formula & space group & system & functional & remark & result \\
\hline
rhombohedral BiAlO3 & R3c & Y substituting for Bi, 12.5% Y & HISS & - & calculated widest gap near the Fermi level 4.941 eV; calculated gap between filled and empty levels 4.941 eV \\
Cs2CaCdI6 & - & (10-10) film, about 7 Å thick, with Cl for the outermost I & WC & - & electron affinity 2.52 eV \\
CsUCuSe3 & Cmcm & neutral selenium vacancy defect (VSe) (4-fold site), 36-atom cell, μ_i = μ_i(pure element) & DFT-PBEsol & - & formation energy 3.89 eV \\
ordered CdSi0.5Ge0.5PAs & P1 & - & DFT (LDA) & doubtful: it includes the strain energy of another functional's geometry & energy of mixing from CdSiPAs and CdGePAs in the Cc structure -0.342 meV/atom \\
Nb2Co3Cu & R-3m & neutral antisite cobalt on the niobium sublattice (CoNb), calculated in a cell of 24 atoms & DFT-PBEsol & - & density of states within about 0.4 eV of the Fermi level 1.330 states/eV per atom; spin polarisation near the Fermi level -7.38 %; net spin moment of the cell 4.025 μB; largest spin moment on one atom 1.115 μB \\
Ti5NbCo6 & Immm & (001) surface plane, t_film = 11.7 Å & DFT-PBEsol & - & density of states within about 0.2 eV of the Fermi level 1.227 states/eV per atom \\
Zr4CuAs & P4/mcc & - & DFT (r2SCAN) & - & lattice constant a 6.555 Å; lattice constant c 5.454 Å \\
TiMo3 & Cmmm & (010) surface plane, t_film = 6.7 Å & WC & - & density of states within about 0.2 eV of the Fermi level 1.280 states/eV per atom \\